an In vacancy near the interface of HfO2 on In-terminated InAs(001), 3.5 Å into the InAs from interface 2, the lower cation-terminated (001) face of InAs against HfO2, at a site bonded to 4 As
functional: TASK
remark: one site in one model; a nearby site is lower; a lower state of another sort isn't counted; not converged with the cell's size; the same calculation in HSE06 missed its lab check
ε(-1/-3) − E_VBM, InAs: 0.47 eV

oxygen vacancy (V_O) close to the interface of indium-terminated InAs(001) with Al2O3, 0.4 Å into the amorphous Al2O3 from interface 1, the upper cation-terminated (001) face of InAs against Al2O3
functional: HISS
remark: one site in one model; one charge is only metastable; the same calculation in HSE06 missed its lab check
ε(+1/0) − E_VBM, InAs: 0.83 eV